First-principles data

r²SCAN predicts that Pd3CuAgSb [Pmmm] (1 + 1 superlattice) has an atomic volume of 15.8 Å3/atom. PBEsol predicts that MgCd2Ga [Cmcm] has a ρ of 6.606 g/cc. PBEsol+DMFT predicts that Zr2Mn2Co2SnPb [P-4m2, tetragonal] (1/1 superlattice) (remark: not the ground state; doubtful: the result may owe much to the strain of another method's geometry) has a long-time d-shell moment in the paramagnet (maximum over sites) of 2.914 Bohr magnetons and a max. instantaneous d moment of 3.178 Bohr magnetons. PBEsol gives Ru2Si [Pnma, orthorhombic] an enthalpy of formation of -0.43 eV/atom.